Simulation summary

Q: What does LAK on r²SCAN geometries give for an In atom (bonded to 5 O and 1 H; to 6 O without the defect; 1.86 Å from the defect) at interstitial H (charge -1; as H on metal; nearest metals Zn at 1.7 Å, In at 1.9 Å, Zn at 2.6 Å, Zn at 3.4 Å and Ga at 3.4 Å) in InGaZnO$_4$ with an amorphous structure (remark: such values missed their lab check, which had only other elements; a learned potential made the glass; usually not the lowest form at this charge)?
A: The ¹¹⁵In quadrupolar coupling constant C_Q is 200 MHz.